{"formula": "CaNiCl3", "sg": "Pm-3m, #221", "xc": "DFT (PBEsol)", "heat of formation [eV per atom]": -1.3}
{"formula": "TiWC", "sg": "P3m1, #156", "xc": "DFT (PBE)", "heat of formation [eV per atom]": -0.5}
{"formula": "TaTiC", "sg": "P3m1, #156", "xc": "BLYP+SOC", "heat of formation [eV per atom]": -0.6}
{"formula": "IrRhAl2", "sg": "P4/mmm, #123", "case": "superlattice with 1/1 periodicity", "xc": "DFT (PBEsol)", "heat of formation [eV per atom]": -1.0}